DFT results

## monoclinic La₅W₂O₁₂ (C2/m, #12)
r²SCAN+U results
E_f: -3.30 eV/atom

## CsK2Fe8Te8 (Cm)
r2SCAN results
E_f: -0.41 eV/atom

## trigonal Ge₂As₂TeSe₄ (P-3m1, #164)
HSE06+D3 results
E_f: -0.10 eV/atom

## trigonal Ca₂MgS₃ (P-3m1, #164)
HSE06 results
E_f: -2.05 eV/atom

## HfTa2TeO10 (I-4m2)
HSE06 results
E_f: -2.44 eV/atom

## rhombohedral AgRhS₂ (R3m, #160)
r²SCAN+rVV10 results
E_f: -0.42 eV/atom

## tetragonal LaZnSbO (P4/nmm, #129)
HSE06 results
E_f: -1.88 eV/atom

## tetragonal NaBa₄Be₂Zr₂B₆O₁₈Cl₃ (P4₂nm, #102)
r2SCAN results
E_f: -2.94 eV/atom

## tetragonal RbBa₂TiO₄F (I4/mcm, #140)
r2SCAN results
E_f: -3.19 eV/atom

## trigonal K₃H₂ (P-3m1, #164)
r2SCAN results
E_f: -0.18 eV/atom

## Bi4Ti3O12 (Pc)
r2SCAN results
E_f: -2.29 eV/atom

## hexagonal CdCN₂ (P6₃/mmc, #194)
r²SCAN+D4 results
E_f: -0.04 eV/atom

## tetragonal BeAu₂SiSe₄ (I-4, #82)
r2SCAN results
E_f: -0.31 eV/atom

## orthorhombic BaCu₂O₄ (Fmmm, #69)
HSE06 results
E_f: -1.23 eV/atom

## orthorhombic AgGaTeS (Pna2₁, #33)
r2SCAN results
E_f: -0.47 eV/atom

## monoclinic LuHgF₅ (C2/c, #15)
PBE0 results
E_f: -3.02 eV/atom